Calculated properties

1. 21R-SiC (No. 160), biaxial ε∥ = +2%, (0001) plane: r2SCAN theoretical band gap 2.1 eV; vs lab value: unstrained SiC (21R, R3m): band gap = 2.86 eV (exciton energy gap, at 4.2 or 6 K)